DD-PBE0 on HSE06 geometries gives a boron dopant on a hafnium site in baddeleyite-type HfO₂ (charge +1, spin 1, about C1 symmetry, nucleus: Hf with 7 O at 2.02 to 2.34 Å, 4.03 Å from the atom with the most spin) (remark: a lower, rearranged state exists; the isotropic part lacks core polarization) an isotropic ¹⁷⁷Hf hyperfine coupling a of -16.5 MHz and an axial ¹⁷⁷Hf hyperfine coupling b (A∥ = a + 2b) of 0.52 MHz.